Simulation summary

Task: estimate the r2SCAN result for La3As2O7Cl [P42/mnm].
Answer: principal EFG component Vzz at the As site -28.1 ×10²¹ V/m², asymmetry parameter of the electric field gradient at As 0.13, abs(CQ) for As 212 MHz, highest-frequency As NQR line 106 MHz, principal EFG component Vzz at the Cl site 1.71 ×10²¹ V/m² and asymmetry parameter of the electric field gradient at Cl 0.32

Task: estimate the r2SCAN result for YPtAu [No. 107].
Answer: formation energy per atom -0.99 eV/atom

Q: What does r2SCAN+rVV10 give for Cs3RhBr6 [No. 12]?
A: The electron effective mass m* along a direction tilted 12° from the reciprocal axis a* is 0.89 m_0, the electron mass parallel to the b-axis is 1.8 m_0 and the electron m* at 12° relative to the c axis is 2.0 m_0.

Task: estimate the r2SCAN result for GaRh5S8 [F-43m].
Answer: formation energy per atom -0.60 eV/atom

Q: What does HSE06 give for NaCaFeH6 [F-43m]?
A: The theoretical smallest direct band-gap energy Eg,dir is 3.29 eV.

Task: estimate the r2SCAN + spin-orbit coupling result for CaCu2S2 [No. 164].
Answer: valence-band spin splitting 0.00 meV, valence-band spin-splitting constant 0.00 eV Å, conduction-electron spin splitting 0.00 meV and CB spin-splitting coefficient α 0.00 eV Å

Q: What does r2SCAN give for SmDy2YN4 [No. 10]?
A: The formation energy per atom is -1.91 eV/atom.

Task: estimate the r2SCAN result for Rb2LuSi4O10F [No. 11].
Answer: average Bader volume of Rb 26.0 Å3, average Bader volume of Lu 11.9 Å3, average Bader volume of Si 2.8 Å3, average Bader volume of O 17.9 Å3 and average Bader volume of F 16.1 Å3

Q: What does r2SCAN give for TiTe [No. 187]?
A: The formation energy per atom is -0.71 eV/atom.

Q: What does r2SCAN give for La3Co2Si3 [No. 11]?
A: The logarithmic derivative of the magnetic moment with respect to volume is 3.44 and the incompressibility K is 53.3 GPa.

Task: estimate the r2SCAN result for AuCu3-type ScIn3.
Answer: principal EFG component Vzz at the Sc site 0.00 ×10²¹ V/m², principal EFG component Vzz at the In site 10.5 ×10²¹ V/m², asymmetry parameter of the electric field gradient at In 0.00, abs(CQ) for In 196 MHz and highest-frequency In NQR line 32.7 MHz

Task: estimate the r2SCAN+rVV10 result for KBa2PaS5 [No. 71].
Answer: energy separation between the two highest valence bands 0.37 eV

Q: What does r2SCAN+rVV10 give for C11H10ClCuN3O2 [No. 2]?
A: The principal EFG component Vzz at the Cu site is -15.0 ×10²¹ V/m², the asymmetry parameter of the electric field gradient at Cu is 0.15, the abs(CQ) for Cu is 79.9 MHz, the highest-frequency Cu NQR line is 40.1 MHz, the principal EFG component Vzz at the Cl site is 3.91 ×10²¹ V/m² and the asymmetry parameter of the electric field gradient at Cl is 0.50.

Q: What does r2SCAN give for La5O4(TeO3)2Br3 [No. 12]?
A: The mean Bader effective charge QB of La is 2.16 e, the mean Bader effective charge QB of Te is 2.32 e, the mean Bader effective charge QB of Br is -0.74 e and the mean Bader effective charge QB of O is -1.32 e.

Q: What does r2SCAN give for SmAuAs2 [No. 62]?
A: The Sm 5d PDOS per atom integrated over occupied states is 2.2, the Au 5d PDOS per atom integrated over occupied states is 9.7, the DOS-weighted average of E − EF over occupied Au 5d states is -4.58 eV, the As 4s PDOS per atom integrated over occupied states is 1.6, the DOS-weighted average of E − EF over occupied As 4s states is -10.99 eV and the As 4p PDOS per atom integrated over occupied states is 3.6.

Task: estimate the r2SCAN+rVV10 shifted to the HSE06 gap result for BaAg2GeSe3S [No. 8].
Answer: refractive index for 589 nm light polarised at an angle of 5° to the a-axis 2.65, n(589 nm) nearly ⊥ ab 2.93 and index of refraction for b-polarized light (589 nm) 2.97